Simulation summary

We ran r2SCAN+rVV10 on an MFM capacitor at V = 0 (film: Pca21 HfO2 (111), both electrodes: MoN (0001) with N termination) (6 cation planes thick, NiAs-type MoN strained to fit the film, abrupt single-domain model, polarization counted from cubic fluorite, at the interface that the polarization points away from) (remark: not checked against measurements; the electrode is strained by up to 5.9%; an electrode reconstructed) and found that its areal density of contacts from the film's O to the electrode's N is 4.5 per nm², its shortest length of contacts from the film's O to the electrode's N is 1.33 Å, its mean length of contacts from the film's O to the electrode's N is 1.34 Å, its areal density of contacts from the film's Hf to the electrode's N is 6.7 per nm², its shortest length of contacts from the film's Hf to the electrode's N is 2.42 Å and its mean length of contacts from the film's Hf to the electrode's N is 2.48 Å. We ran r2SCAN+rVV10 on a shorted capacitor of polar (Pca21) Hf0.5Zr0.5O2 (001) between N-ended MoN(0001) electrodes (8 cation planes thick, ordered alloy, NiAs-type MoN strained to fit the film, abrupt single-domain model, polarization counted from cubic fluorite, at the interface that the polarization points away from) (remark: not checked against measurements; the electrode is strained by up to 8.1%; an electrode reconstructed; the film reconstructed here) and found that its areal density of contacts from the film's O to the electrode's N is 7.6 per nm², its shortest length of contacts from the film's O to the electrode's N is 1.33 Å, its mean length of contacts from the film's O to the electrode's N is 1.34 Å, its areal density of contacts from the film's Zr to the electrode's N is 3.8 per nm², its shortest length of contacts from the film's Zr to the electrode's N is 2.32 Å and its mean length of contacts from the film's Zr to the electrode's N is 2.32 Å.